First-principles data

rev-vdW-DF2 gives a 3-layer stack of H-MoTe2 in AbA BcB AbA stacking (sites lettered from the bottom, anions in capitals, in an applied vertical field D/ε0, positive upward, atoms held fixed) (remark: not checked against measurements) an out-of-plane electronic polarizability per area over ε0 (slope of the potential step against the field) of 19.19 Å.